C2N2S in Pbca
functional: RS-DDH
computed bandgap: 6.53 eV

PtAgCuAl in Pmmm
functional: rev-vdW-DF2
cell volume per atom: 14.5 A^3/atom

VPO5 in P4/nmm
functional: LDA
remark: doubtful: it relaxed to a cell whose proportions differ from the given one's by over 8%
conduction-band effective mass: 1.76 m₀

BiS2 in C2/m
functional: r²SCAN+D3(BJ)
cell parameter a: 15.82 Å
lattice parameter b: 4.018 Å
unit-cell parameter c: 11.41 Å
mass density: 6.304 g/cm^3
average nearest-neighbor distance: 2.431 Å
β angle of the conventional unit cell: 127.5 degrees

TaMoSi3C5 in P3m1
functional: r2SCAN
DOS near EF (about ±0.2 eV): 0.299 states/eV per atom

PdPt3In4 in Im-3m
functional: CHGNet 0.3.0 (machine-learned potential)
cell volume per atom: 18.2 A^3/atom

C18H16S2 in P21/c, P = 1.5 GPa
functional: PBEsol+D3
conduction-band effective mass: 2.52 m₀

ThZrTiO6 in Cm
functional: PBEsol
remark: doubtful
harmonic mean of the directional hole effective masses: 1.504 m₀

BaCa5O6 in C2/m, +3% biaxial strain in the (001) plane, other dimensions held
functional: SevenNet-l3i5 (machine-learned potential)
total energy per atom referenced to zero strain: 18.30 meV atom⁻¹
average in-plane normal stress (+ tensile, − compressive): 5.925 GPa

Ta4InSnC2 in P-6m2
functional: HSE06
DOS near EF (about ±0.2 eV): 0.349 states/eV per atom
GH: 101.9 GPa
Hill Young's modulus EH: 259.5 GPa
stiffness matrix element C11: 315.0 GPa
stiffness matrix element C12: 99.59 GPa
stiffness matrix element C13: 145.2 GPa

In3Te2S2 in C2/m
functional: MACE-MPA-0 (machine-learned potential)
minimum optical phonon frequency ω_min at the Γ point (imaginary modes negative): 27.73 cm⁻¹

SrPd2GaP in I4mm
functional: TPSS
DOS near EF (about ±0.2 eV): 0.576 states/eV per atom